Calculated properties

HSE gives the (100) CaNiRuGe2 surface in I-4m2 (6.0 Å film) a calculated band gap of 0.00 eV. BEEF-vdW predicts that a 2D sheet of NbSn3S8 in C2/m (1 layer) has a calculated band gap of 0.00 eV. HSE12s+SOC gives the (100) surface of LaRhNiSnSb in P4/nmm (4.4 Å film) a calculated band gap of 0.00 eV. HSE predicts that CaAuZn3 in I4mm has a calculated band gap of 0.00 eV. HSE gives Ta3Nb2C5 in Immm a calculated band gap of 0.00 eV. r²SCAN gives Mn2Al2SiGe in Imma a calculated band gap of 0.00 eV. HISS gives the (101) Ca5Pd4Ag surface in P4/mmm (6.9 Å film) a calculated band gap of 0.00 eV. r²SCAN predicts that the (110) MoRh3Zn2 surface in P4/mmm (4.0 Å film) has a calculated band gap of 0.00 eV. HSE gives Ba3Zn11 in Immm a calculated band gap of 0.00 eV. HISS+SOC gives ZrAu3 in Pmmn a calculated band gap of 0.00 eV. HISS gives the (11-20) TlCoBiCl6 surface in P312 (6.7 Å film) a calculated band gap of 5.00 eV. HSE predicts that the (11-20) K4ZnSb2 surface in R-3m (14.8 Å film) has a calculated band gap of 1.00 eV. r²SCAN predicts that the (110) surface of W5As4 in I4/m (20.3 Å film) has a calculated band gap of 0.00 eV. r²SCAN predicts that the (100) TiV6Mn2 surface in C2/m (17.6 Å film) has a calculated band gap of 0.00 eV. HSE12s gives PtSe2 (platinum diselenide) in R-3m a calculated band gap of 0.38 eV. Experiment gives PtSe2 (1T, P-3m1) a band gap of 0.62 eV (film, bilayer, scanning tunneling spectroscopy). PBEsol+DMFT predicts that Fe5Sb4 in I4/m has a calculated band gap of 0.00 eV. HSE gives Mg2NiGa3 in Cmcm a calculated band gap of 0.00 eV. HSE gives a (001) film of CaCo4Sn6 (about 9 Å thick (on the ordered crystal's own axes)) a calculated band gap of 0.00 eV. rVV10 predicts that a 2D sheet of BSe (boron monoselenide) in R3m (1 layer) has a calculated band gap of 2.61 eV. LDA predicts that ordered MgSb0.5As1.5 in Cmc2_1 has a calculated band gap of 0.45 eV. r²SCAN predicts that the (110) surface of Fe2CoPt2Ni in P4mm (5.6 Å film) has a calculated band gap of 0.00 eV. LDA gives the (10-11) CsNa2Bi surface in P-3m1 (8.9 Å film) a calculated band gap of 0.16 eV. LDA predicts that Co4Al3SiGe4 in I-42m has a calculated band gap of 0.00 eV. HLE17 predicts that FrGaP in Immm has a calculated band gap of 0.36 eV.